Computed values

When KZnAlS3 (Cc) is calculated with r2SCAN meta-GGA, the average volume per atom is 23.8 Å³ per atom. We ran r²SCAN+rVV10 on monoclinic Zr2Se3 (C2/m) and found that its average volume per atom is 22.9 Å³ per atom.